1. hexagonal BaCuBi [P6$_{3}$/mmc, No. 194], neutral missing Ba atom, 24 atoms per supercell, pure elements as reference: MS-B86bl (remark: doubtful: it includes the strain energy of another functional's geometry) energy of formation 3.40 eV
2. rhombohedral Sn$_{2}$Ge$_{3}$SiN$_{8}$ [R3m, No. 160], neutral missing Sn atom (4-fold site), 28 atoms per supercell, pure elements as reference: PET-OMat-S+D3(BJ) (machine-learned potential) energy of formation 8.11 eV
3. Hf2Pt9Bi [P4/mmm], neutral Pt-on-Hf antisite, 24-atom cell, from the pure elements: r2SCAN+SOC (remark: doubtful: it includes the strain energy of another functional's geometry) energy of formation 4.46 eV
4. orthorhombic Cd$_{5}$ZnS$_{4}$Se$_{2}$ [Pmm2, No. 25], neutral antisite Zn on the Cd sublattice (next to 3 S and 1 Se), 24 atoms per supercell, pure elements as reference: DFT (PBEsol) energy of formation -0.22 eV
5. cubic Sc$_{2}$IrCu [Fm$\bar{3}$m, No. 225], neutral missing Sc atom, 32 atoms per supercell, pure elements as reference: DFT (PBEsol) energy of formation 3.18 eV
6. monoclinic KLaGeS$_{4}$ [P2$_{1}$, No. 4], neutral missing Ge atom, 28 atoms per supercell, pure elements as reference: hybrid DFT (HSE06) energy of formation 3.67 eV
7. tetragonal CrSi [P4/nmm, No. 129], neutral missing Si atom, Cr-rich limit, 32-atom supercell: hybrid DFT (HSE06) (remark: doubtful: it includes the strain energy of another functional's geometry) energy of formation 3.16 eV
8. monoclinic Ga$_{3}$Al$_{4}$BN$_{8}$ [Cm, No. 8], neutral B self-interstitial, 48 atoms per supercell, pure elements as reference: DFT (r2SCAN) energy of formation 3.68 eV
9. monoclinic Hg$_{7}$SeTe$_{6}$ [Cm, No. 8], neutral antisite Hg on the Te sublattice (site 4 of 6), 42 atoms per supercell, pure elements as reference: vdW-DF3-opt2 (remark: doubtful: it includes the strain energy of another functional's geometry) energy of formation 1.32 eV
10. trigonal Mo$_{3}$RuFe$_{8}$ [P3m1, No. 156], neutral missing Fe atom (site 4 of 4), 36 atoms per supercell, pure elements as reference: DFT (PBEsol) energy of formation 1.91 eV
11. triclinic Hg$_{2}$Zn$_{4}$S$_{3}$Se$_{3}$ [P1, No. 1], neutral missing Zn atom (site 1 of 4), 24 atoms per supercell, pure elements as reference: TM (remark: doubtful: it includes the strain energy of another functional's geometry) energy of formation 3.14 eV
12. Cd4Zn3Se2Te5 [R3m], neutral Zn vacancy (site 1 of 3), 42-atom cell, from the pure elements: DFT (PBEsol) energy of formation 2.21 eV
13. tetragonal ordered PbS$_{0.5}$Se$_{0.5}$ [P4/mmm, No. 123], neutral antisite Se on the S sublattice, 32 atoms per supercell, pure elements as reference: DFT (r2SCAN) energy of formation -0.06 eV
14. trigonal HfZr$_{2}$MoN$_{4}$ [P3m1, No. 156], neutral missing Hf atom, 32 atoms per supercell, pure elements as reference: r2SCAN+SOC (remark: doubtful: it includes the strain energy of another functional's geometry) energy of formation 1.78 eV
15. cubic Cs$_{4}$HF$_{3}$ [Pm$\bar{3}$m, No. 221], neutral missing H atom, 32 atoms per supercell, pure elements as reference: DFT (r2SCAN) energy of formation 1.02 eV
16. tetragonal MgCdZnO$_{3}$ [P$\bar{4}$m2, No. 115], neutral missing O atom (next to 2 Cd and 2 Zn), 48 atoms per supercell, pure elements as reference: hybrid DFT (HSE06) energy of formation 2.95 eV
17. KNaMg2P2 [P4mm], neutral P vacancy (site 1 of 2), 24-atom cell, from the pure elements: DFT (PBEsol) energy of formation 3.24 eV
18. orthorhombic Mn$_{3}$AlB$_{4}$ [Pmmm, No. 47], neutral antisite Al on the B sublattice (3-fold site), 32 atoms per supercell, pure elements as reference: hybrid DFT (HSE06) (remark: doubtful: it includes the strain energy of another functional's geometry) energy of formation 5.10 eV
19. rhombohedral Ba$_{3}$MgLa$_{3}$Se$_{8}$ [R$\bar{3}$m, No. 166], neutral missing La atom, 30 atoms per supercell, pure elements as reference: r2SCAN+SOC (remark: doubtful: it includes the strain energy of another functional's geometry) energy of formation 5.16 eV
20. Mo3Ir2Cu3 [R32], neutral Ir vacancy, 32-atom cell, from the pure elements: MACE-MPA-0 (machine-learned potential) energy of formation 2.85 eV
21. trigonal W$_{2}$Mo$_{2}$S$_{5}$Te$_{3}$ [P3m1, No. 156], neutral missing Te atom (site 1 of 3), 48 atoms per supercell, pure elements as reference: DFT-LDA (remark: doubtful: it includes the strain energy of another functional's geometry) energy of formation 2.16 eV
22. Fr3LuF6 [I4/m], neutral Fr vacancy (6-fold site), 30-atom cell, from the pure elements: hybrid DFT (HSE06) (remark: doubtful: it includes the strain energy of another functional's geometry) energy of formation 7.09 eV
23. tetragonal Ti$_{4}$Fe$_{3}$Pd [P4/mmm, No. 123], neutral missing Pd atom, 32 atoms per supercell, pure elements as reference: DFT-LDA (remark: doubtful: it includes the strain energy of another functional's geometry) energy of formation 2.27 eV
24. Ba7Sb4O [C2/m], neutral Ba vacancy (site 4 of 4), 36-atom cell, from the pure elements: DFT (r2SCAN) energy of formation 3.33 eV
25. Sc2MnS4 [Fd-3m], neutral Li interstitial, 28-atom cell, from the pure elements: MACE-MPA-0 (machine-learned potential) (remark: not the ground state) energy of formation -0.67 eV
26. trigonal Bi$_{2}$Sb$_{4}$S$_{2}$Te$_{7}$ [P3m1, No. 156], neutral missing Bi atom (next to 6 Te), 45 atoms per supercell, pure elements as reference: rVV10 energy of formation 2.23 eV
27. tetragonal Fe$_{2}$IrCo$_{5}$ [I4/mmm, No. 139], neutral antisite Co on the Fe sublattice, 32 atoms per supercell, pure elements as reference: DFT (PBEsol) energy of formation 0.37 eV
28. tetragonal MgYSn$_{2}$ [P4/mmm, No. 123], neutral antisite Mg on the Sn sublattice, 32 atoms per supercell, pure elements as reference: DFT (r2SCAN) energy of formation 0.20 eV
29. orthorhombic Na$_{4}$Ag$_{2}$SbBi [Amm2, No. 38], neutral missing Ag atom, 32 atoms per supercell, pure elements as reference: DFT (PBEsol) energy of formation 0.79 eV
30. orthorhombic Ti$_{2}$TaRuAl$_{4}$ [Pmm2, No. 25], neutral antisite Ti on the Ta sublattice, 32 atoms per supercell, pure elements as reference: DFT (PBEsol) energy of formation -0.48 eV
31. hexagonal IrB$_{3}$ [P$\bar{6}$m2, No. 187], neutral missing Ir atom, Ir-rich limit, 72-atom supercell: LAK (remark: doubtful: it includes the strain energy of another functional's geometry) energy of formation -0.23 eV
32. TlAsSe3 [P21], neutral Se vacancy (site 2 of 3), 40-atom cell, from the pure elements: PET-OMAD-S (machine-learned potential) energy of formation 0.27 eV